First-principles data

We ran LAK on r2SCAN geometries on Ga-site-doped GaN (P63mc, [Zr]/([Zr]+[Ga]) = 6.25%, N_Zr = 2.7×10²¹ cm⁻³) (non-SOC calculation, ordered array of neutral impurities, host at its undoped r2SCAN lattice constants) (remark: not checked against measurements; dopant states pin the Fermi level, so the carrier count is an estimate) and found that its band centre of the lowest spin-majority Zr d band within the conduction band, measured from the valence band maximum is 4.28 eV, its bottom of the lowest-lying majority-spin zirconium d band in the conduction band above the valence-band edge is 4.15 eV, its top of the lowest Zr d level in the majority-spin channel of the conduction band above the valence band maximum is 4.37 eV, its occupancy of the lowest majority-spin Zr d resonance in the conduction band is 32 % and its Zr character of the lowest majority spin Zr d-derived conduction-band level is 68 %.